According to DFT (PBEsol), a neutral Si-on-Ge antisite (site 1 of 2) in GeSi3C3Sn (P3m1) (48-atom cell) has a DOS within ~0.4 eV of E_F of 0.160 states/eV per atom.